Computed values

compound, case, theory, remark, interlayer spacing between cation layers 7 and 8 (numbered from the positively polarized surface) [Å]
a free-standing (011) film of 8 cation layers cut from polar orthorhombic (Pca21) HfO2, "polar axis c, at -3% biaxial strain, bare", r2SCAN+rVV10, not checked against measurements; it may have no barrier to the lower form; only metastable, 1.582